First-principles data

AlIn₅As₂Sb₄ (space group P3m1, no. 156) / DFT (PBEsol) / incompressibility 48 GPa